H-passivated Si(111), reaction SiHCl(g) + H* → SiH2Cl* (insertion in a surface bond) at a surface Si atom, 1.15 nm² supercell by HSE06-D3(BJ)//r2SCAN+rVV10 (remark: not checked against measurements) → activation energy Ea measured from the adsorbed state 0.04 eV, transition-state energy relative to the separated reactants -0.82 eV, reverse activation energy 1.83 eV
alpha-quartz SiO2 (P3_221), F_O–F_i complex, charge -1, spin 1/2, about C1 symmetry, nucleus: F with 1 Si at 1.67 Å, part of the defect, 2.8 Å from the atom with the most spin by r2SCAN on HSE06 geometries (remark: this charge is never the stable one; in a test radical the isotropic part was over 25% off the all-electron value) → isotropic part of the fluorine-19 hyperfine coupling 232 MHz, ¹⁹F axial hyperfine parameter (A∥ − a_iso)/2 71.1 MHz